Simulation summary

Mg₂ZnTe₃ (Cmc2₁, No. 36); PET-OMat-S+D3(BJ) (machine-learned potential); mixing enthalpy with respect to P63mc ZnTe and P63mc MgTe: 10.54 meV atom⁻¹